DFT results

## reaction TiCpCl3* + H* → TiCpCl2* + HCl* on Si/Ti-terminated Ti5Si3(0001)
RPBE//rev-vdW-DF2 results
remark: the program warned about an electronic state; the path's real top is probably higher; only an estimate, as no saddle converged
transition-state energy relative to the separately adsorbed reactants: 1.90 eV

## Ti(N(CH3)2)2Cl2 adsorbed on Al-terminated Al3Ti(110) precovered with 5.0 C2H5 per nm², 1.4 nm² cell
r2SCAN+rVV10//rev-vdW-DF2 results
remark: the same calculation in rev-vdW-DF2 missed its lab check on clean surfaces
surface binding energy of the adsorbate, Eb (negative if bound): -0.55 eV

## non-crystalline InGaZnO₄ carrying 6.9 OH per nm² of surface, N atom (in C12H33N4Zr; bonded to H, 2 C and Zr) of reacted Zr(NEtMe)4 (turned into C12H33N4Zr (with H from the slab, on Ga and O)), coverage 0.43 per nm²
r2SCAN ΔSCF on r2SCAN+rVV10 geometries results
remark: not checked against measurements; one small patch, and a learned potential made the glass; the surface is metastable, as it has a lower form; other products may be lower
N 1s BE shift (ref. N bonded to 2 C and Zr in TEMAZ gas): 1.68 eV
initial-state part of the N 1s shift (relative to N bonded to 2 C and Zr in gaseous Zr(NEtMe)4): 1.81 eV
final-state (screening) part of the N 1s shift (relative to N bonded to 2 C and Zr in gaseous Zr(NEtMe)4): -0.13 eV

## O3 adsorbed on GaN(10-10), with one F on each top Ga and one H on each top N, coverage 1.01 per nm², intact
r2SCAN+rVV10 results
shortest N-H···O hydrogen bond length, from surface H to acceptor O: 2.22 Å
largest O-O bond length change, adsorbed minus free molecule: -0.002 Å

## MgO, Nb replacing Mg, charge 0, spin 3/2, about Oh symmetry
PBEsol on HSE06 geometries results
net spin magnetization summed over all Mg sites: 0.20 electrons
net spin magnetization summed over all Nb sites: 2.08 electrons
net spin magnetization summed over all O sites: 0.71 electrons

## amorphous ternary oxide containing gallium and zinc in a mole ratio of 1 to 5, Zn atom (neighbours O at 1.90, 1.95 and 1.99 Å; nearest metal Zn at 2.82 Å; 2.63 Å from the defect) at interstitial H (charge +1; as a hydroxyl; nearest metals Zn at 2.4 Å, Zn at 2.5 Å, Zn at 2.6 Å, Zn at 2.6 Å and Ga at 2.8 Å)
HSE06 ΔSCF on r2SCAN geometries results
remark: not checked against measurements; a learned potential made the glass; without the cell's charged background, about 0.2 eV higher per unit of positive charge
Zn 2p core-level shift (CLS) from the mean Zn binding energy in the pristine film: 0.93 eV

## non-crystalline In–Ga–Zn oxide with [In]:[Ga]:[Zn] = 3:1:1, O atom (neighbours Zn at 1.95 Å (which has 4 O), In at 2.11 Å (5 O), In at 2.15 Å (6 O), In at 2.20 Å (6 O); 2.27 Å from the defect) at an O vacancy with one H 3.9 Å away (charge +1; as H on metal; the missing O was bonded to 1 In and 3 Zn; the metals nearest to the vacant site are Zn at 2.0 Å, Zn at 2.1 Å, Zn at 2.4 Å, In at 2.5 Å and In at 3.0 Å)
HSE06 ΔSCF on r2SCAN geometries results
remark: not checked against measurements; a learned potential made the glass; without the cell's charged background, about 0.2 eV higher per unit of positive charge
O 1s core-level shift (CLS) from the mean O binding energy in the pristine film: 0.44 eV

## one Re atom on free-standing monolayer 1T-PtS2 with two S vacancies, one in each face and as close as they can be
HSE06+rVV10 on r2SCAN+rVV10 geometries results
remark: not checked against measurements; may not be converged; the empty opening is metastable; a lower state that displaces an atom of the sheet isn't counted
penetration barrier through the sheet from the most stable site: 1.26 eV

## Mo₂C in Pbcn, no. 60, vacancy-assisted Nb migration, on Mo's site, paired with a vacancy of Mo, axes a < c < b
RPBE on r2SCAN geometries results
remark: not checked against measurements; activation energies built on it missed their lab check
migration barrier Em (∥ [100]): 2.57 eV
upper bound on the 3D migration barrier: 2.78 eV
highest saddle-point energy for solute jumps, relative to the most stable solute–vacancy pair: 2.23 eV

## amorphous ternary oxide containing indium and gallium in a mole ratio of 1 to 1, O atom (bonded to 3 In; 3.36 Å from the defect) at an O vacancy (charge +2; the missing O was bonded to 1 In and 2 Ga; nearest metals In at 2.4 Å, Ga at 2.9 Å, In at 3.3 Å, Ga at 3.4 Å and Ga at 3.5 Å)
HSE06 on r2SCAN geometries results
remark: such values missed their lab check; a learned potential made the glass; includes a lasting rearrangement of the glass
¹⁷O NMR quadrupolar coupling parameter C_Q: 5.40 MHz

## monoclinic HfO₂, Lu replacing Hf paired with Ti replacing Hf, charge 0, spin 1/2, about C1 symmetry, nucleus: Ti with 7 O at 1.82 to 2.24 Å, part of the defect, 2.08 Å from the atom with the most spin
PBEsol on HSE06 geometries results
remark: transition-metal guests' couplings missed their lab check; much of the isotropic part may be the PAW potential's error; the orbital term is left out, and may be large
⁴⁷Ti isotropic hyperfine coupling constant: 2.24 MHz

## gas-phase silylation Ir(hfac)(CO)2 + Si2H6 → Ir(SiH3)(CO)2 + SiH3OC(CF3)(CHC(CF3)(O)), hfac: hexafluoroacetylacetonate
ωB97X-D3(BJ) results
entropy of reaction at 298 K and 1 bar: 48.3 J/(mol K)
ΣZPE(products) − ΣZPE(reactants): 1.4 kJ/mol

## AlN, Mg replacing Al paired with Mg replacing Al, charge +1, spin 3/2, about C1 symmetry, nucleus: N with 3 Al at 1.86 to 1.89 Å and 1 Mg at 2.01 Å, 3.18 Å from the atom with the most spin
r2SCAN on HSE06 geometries results
remark: in a test radical the isotropic part was over 25% off the all-electron value
a_iso(¹⁴N): 3.95 MHz
axial part b of the ¹⁴N hyperfine interaction (A∥ = a_iso + 2b): 3.44 MHz

## clean C54-TiSi₂(001), Si atom (bonded to 2 Cl, and to 2 Si and 2 Ti of the surface) of intact adsorbed SiCl2, coverage 0.64 per nm²
PBEsol ΔSCF on r2SCAN+rVV10 geometries results
remark: not checked against measurements; the thin slab distorts; the surface is metastable, as it has a lower form; at best metastable, as a reacted form is lower
shift in Si 2p3/2 core ionisation energy (binding energy plus adsorbate-free surface work function) relative to silicon attached to 2 Cl in SiCl₂ gas: -4.86 eV

## the aqueous cleavage of the Si-C bond of Si(OSiH3)2(OH)-CH3 (a cluster model of a low-k organosilicate) by NH2O⁻, 3 further explicit waters, etchant at 1 mol/L, an alternative to the lowest path found, associative path
r2SCAN-D4/SMD//B3LYP-D4 results
remark: this method missed its lab check
maximum Gibbs energy rise from the reactants or any minimum to a later transition state at 25 °C: 150.1 kJ/mol

## gas-phase addition of BH₃ onto Nb((CH₃)₃CN)(N(CH₃)₂)3, yielding the adduct NbH(BH₂NC(CH₃)₃)(N(CH₃)₂)3
r2SCAN-D4//ωB97X-D3(BJ) results
remark: not checked against measurements; a species has a lower, rearranged form
ΔrH(298 K): -122.5 kJ/mol